Computed values

Crystal, Symmetry, Case, Functional, Remark, Net moment [μB/atom], experiment
Cu, -, "(111) thin film, ≈10 Å thick, Cu → Ni substitution at the outermost Cu sites", PBE, doubtful, 0.14, -
hexagonal manganese phosphide (Mn2P), No. 189, "(10-10) surface, t_film = 20.8 Å", r2SCAN, -, 1.75, -
manganese selenide (MnSe), -, "(001) thin film, ≈8 Å thick, Mn → Ni substitution at the outermost Mn sites", PBE, -, 0.63, -
Co, Fm-3m, -, LDA, -, 1.57, "saturation moment per atom = 1.7 μB (fcc, approximate value)"
beta-Mn2V2O7, C2/m, "(110) surface, 15.3 Å film", PBE+U, -, 0.91, -
trigonal VAsBr, No. 156, -, LDA, -, 0.23, -
1T-VTe2, -, "2D sheet, N = 2 layers", r2SCAN+rVV10, -, 0.45, -
monoclinic Co-Cu compound Co2Cu, No. 10, -, PBEsol, -, 1.08, -